[r2SCAN] trigonal GaAl2P2As in P3m1: a-axis lattice constant = 3.914 angstrom, unit-cell parameter c = 9.583 angstrom, crystal density = 3.402 g cm⁻³, mean nearest-neighbour (NN) spacing = 2.380 angstrom
[r2SCAN] La6Sb3Se2S in C2/m, -1.5% uniaxial strain along [010]: a-axis lattice constant = 14.15 angstrom, b = 6.234 angstrom, unit-cell parameter c = 8.952 angstrom, crystal density = 6.153 g cm⁻³, mean nearest-neighbour (NN) spacing = 3.108 angstrom, shortest La–X distance (X in the first shell) = 3.092 angstrom